Simulation summary

Ge2ZnO3 (#11) was studied in HLE16, where its mean electron effective mass equals 1.50 electron masses.